GaO$_2$H(100) deposited on BaSnO$_3$(100) by r²SCAN+rVV10 => work of separation W$_{sep}$ 0.958 J m⁻², shortest nearest-neighbour distance across the interface 2.00 Å, interfacial dipole shift 0.925 eV